{"formula": "La3YAl4O12", "sg": "Im-3m, No. 229", "xc": "MACE-MPA-0+D3(BJ) (machine-learned potential)", "remark": "doubtful: the cell and its end members may not have kept one structure", "energy of mixing from LaAlO3 and YAlO3 in the Pm-3m structure [meV/atom]": 2.419}
{"formula": "LaYAl2O6", "sg": "P4/mmm", "xc": "TPSS", "remark": "doubtful: it includes the strain energy of another functional's geometry", "energy of mixing from LaAlO3 and YAlO3 in the Pm-3m structure [meV/atom]": 4.069}
{"formula": "LaY3Al4O12", "sg": "Im-3m, No. 229", "xc": "GGA-PBEsol", "remark": "doubtful: the cell and its end members may not have kept one structure", "energy of mixing from LaAlO3 and YAlO3 in the Pm-3m structure [meV/atom]": 2.873}